DFT results

r2SCAN meta-GGA predicts that an O atom (bonded to 1 Ga and 3 Zn; 3.85 Å from the defect) at interstitial H (charge +1; as a hydroxyl; nearest metals Zn at 2.6 Å, In at 2.6 Å, In at 2.7 Å, Zn at 2.9 Å and Zn at 3.1 Å) in a-InGaZnO4 (low density, 5.24 g/cc) (remark: such values missed their lab check; a learned potential made the glass) has a quadrupole coupling C_Q of ¹⁷O of 2.37 MHz and a field-gradient asymmetry η of 0.73.